monoclinic SrSbO2Cl in P21/m, no. 11, (010) surface plane, film 6.2 angstroms in thickness / r²SCAN / surface energy per unit area 0.48 J m-2